DFT results

Hf2ON2 (space group P1); r²SCAN; formation energy per atom: -2.47 eV/atom
Nb8Ga (space group Fmmm); r²SCAN; formation energy per atom: -0.06 eV/atom
Tl2SiS3 (space group P-1); r²SCAN+rVV10; formation energy per atom: -0.69 eV/atom
Ba2HfO4 (space group I4/mmm), no spin; r²SCAN+rVV10; formation energy per atom: -3.49 eV/atom